Crystal & Space group & System & Theory & Work function [eV] \\
\hline
Nb$_{5}$GeSb$_{2}$ & I4/mcm, no. 140 & (112)-oriented surface & r²SCAN+rVV10 & 3.9 \\